Compound & Space group & Case & Method & Remark & Result & measured \\
\hline
ordered Hg$_{0.5}$Zn$_{0.5}$Se & - & thin (100)-oriented layer, ~11 Å slab cut parallel to {10-10} of the hexagonal parent structure, with Te occupying the outermost Se sites & DFT-PBEsol & - & nearest-neighbor distance averaged over all atoms 2.501 Å; z$_{max}$ − z$_{min}$ of the atomic positions 9.523 Å; distance from a substituted site to the nearest host atom in the film 2.513 Å & - \\
Co$_3$Ni$_2$Rh & P3m1, trigonal & - & DFT-PBEsol & - & softest optical mode frequency at q = 0 (negative if unstable) 74.15 cm^-1 & - \\
HfNiY & P4/nmm, tetragonal & V$_{Y}^{0}$, 24-atom cell, μ$_i$ = μ$_i$(pure element) & SevenNet-l3i5 (machine-learned potential) & doubtful: it relaxed to a cell whose proportions differ from the given one's by over 8% & defect formation enthalpy ΔH$_f$ 2.3 eV & - \\
Al$_3$Co$_2$Pd & P4/mmm, tetragonal & (110)-oriented surface, 7.9 Å slab & DFT-PBEsol & - & computed band gap 0.0 eV & - \\
AlCoTi$_2$ & R3m, rhombohedral & - & EAM (force field) & doubtful: it relaxed to a cell whose proportions differ from the given one's by over 8% & single-crystal elastic constant C44 29.52 GPa; Poisson's ratio from the Hill-averaged bulk and shear moduli 0.337; longitudinal sound speed in the polycrystalline material 5.573 km s⁻¹; transverse acoustic velocity v$_T$ in polycrystalline form 2.765 km s⁻¹; Debye temperature from elastic wave velocities 367.5 K & - \\
Hg3Zn2Se2Te3 & Cm & (010) surface, 4.3 Å film & DFT-r2SCAN & - & nearest-neighbor distance averaged over all atoms 2.524 Å; z$_{max}$ − z$_{min}$ of the slab's atomic positions 3.038 Å; smallest interatomic separation 2.367 Å & - \\
CrPt$_4$Ru & Amm2, orthorhombic & - & DFT-PBEsol & - & D(E) averaged from about 0.4 eV below to about 0.4 eV above E$_F$ 1.206 states/eV per atom; electron spin polarization in an energy window around E$_F$ 31.21 %; max. atomic spin moment m$_s$ 1.702 μ_B; mixing energy relative to CrRu$_5$ and CrPt$_5$ in the P-62m structure -3.822 meV atom⁻¹ & - \\
ordered Ge$_{0.4}$Si$_{0.6}$C & Imm2, orthorhombic & two-dimensional crystal, N = 2 layers & DFT (LDA) & doubtful & cleavage energy E$_{cl}$ 0.3 J/m^2 & - \\
Be$_5$MnTe$_6$ & Cm, monoclinic & - & DFT-r2SCAN & - & atomic volume 24 Å^3/atom & - \\
Cl$_6$HfRb$_2$ & R-3, rhombohedral & (0001)-oriented surface, 11.6 Å slab & DFT-PBEsol & - & VBM depth below vacuum 6.9 eV & - \\
GaNi$_2$Zr & - & thin (110)-oriented layer, approximately 8 Å thick & HSE03 & - & computed band gap 0.0 eV & - \\
ordered WGe$_{0.5}$Si$_{1.5}$ & P2$_1$/m, monoclinic & (100)-oriented surface, 9.1 Å slab & v2-sregTM & - & D(E) averaged from about 0.2 eV below to about 0.2 eV above E$_F$ 0.453 states/eV per atom & - \\
TiTa2 & I4/mmm & - & DFT-HSE06 & - & D(E) averaged from about 0.4 eV below to about 0.4 eV above E$_F$ 1.330 states/eV per atom & - \\
Sc2S3 & Fddd & Au substituting for Sc (site 1 of 2), 1 in 16 & DD-r2SCANH & - & computed maximum gap around the Fermi energy 1.852 eV; computed HOMO-LUMO energy gap ΔE$_{HL}$ 1.852 eV & undoped Sc2S3 (Fddd): band gap 2.78 eV \\
LaScC & Pmmn & (010) surface, 4.6 Å film & vdW-DF3-opt1 & - & computed band gap 0.0 eV & - \\
Mg2CdZnTe4 & R3m & (11-20) surface, 11.2 Å film & optB88-vdW & - & VBM depth below vacuum 5.6 eV & - \\